formula & space group & case & method & result \\
\hline
MnCr$_{2}$O$_{2}$F$_{4}$ & P4$_{2}$/mnm, no. 136 & - & r²SCAN+U & largest atomic magnetic moment 4.14 μ_B; saturation magnetisation μ_0M_s 0.00 T; E(lowest non-FM order) − E(FM) -18 meV per magnetic atom \\
LiTaSe$_{3}$ & Pnma, no. 62 & spin polarisation off & r²SCAN+rVV10 & crystal density 5.76 g cm⁻³; E$_{coh}$ 4.58 eV/atom \\